First-principles data

crystal; symmetry; system; functional; remark; result
Hf2N2O; C2/m; (100) slab, 4.4 Å film; GGA-PBEsol; -; electron affinity 3.25 eV
Ag3Sn intermetallic; I4/mmm; (100) slab, 8.4 Å film; r2SCAN+D3(BJ)-ATM; -; work function 4.35 eV
Zn7Ga3 intermetallic; P-1; neutral Zn on the Ga site (10-fold site), 30-atom cell, Ga-rich; PET-MAD-S 1.6 (machine-learned potential); -; defect formation energy -0.19 eV
Ti3Cr2C2N3; R-3m; -; HSEsol; -; largest spin moment on one atom 2.479 μB
La8PtGe5; I-4; Al substituting for Ge (site 2 of 2), 1 in 10; HSE; doubtful: it includes the strain energy of another functional's geometry; substitution energy 1.85 eV
Hf6Zr2CN7; Pmmm; neutral Zr vacancy (next to 2 C and 4 N), 32-atom cell; r²SCAN; -; density of states within about 0.4 eV of the Fermi level 0.231 states/eV per atom
Cu5Si2S7; P1; -; GGA-PBEsol; -; density of states within about 0.4 eV of the Fermi level 0.406 states/eV per atom
Al5As2Sb3; R3m; neutral As-on-Sb antisite (site 2 of 3), 40-atom cell; GW (G₀W₀@r2SCAN); -; "calculated widest gap near the Fermi level 1.395 eV; calculated gap between filled and empty levels 1.395 eV"
La2RhSn4 intermetallic; Amm2; (110) slab, 6.5 Å film; optB88-vdW; doubtful: it includes the strain energy of another functional's geometry; surface energy 0.84 J/m2
Pt2Si; P31m; -; DFT-LDA; -; density of states within about 0.4 eV of the Fermi level 0.217 states/eV per atom
iridium boride (IrB3); P63/mmc; C replacing B (6-fold site), 1 in 54; HSE; -; density of states within about 0.4 eV of the Fermi level 0.307 states/eV per atom
barium iron zinc oxide (Ba3Fe2ZnO9); P-3m1; -; r²SCAN; -; net moment 0.42 μB/atom